{"formula": "AlAu14Cr", "sg": "Amm2", "xc": "DFT (r2SCAN)", "average volume per atom [Å³/atom]": 17.4}
{"formula": "CuF11Rh2", "sg": "Iba2", "xc": "r2SCAN+U+rVV10", "average volume per atom [Å³/atom]": 13.7}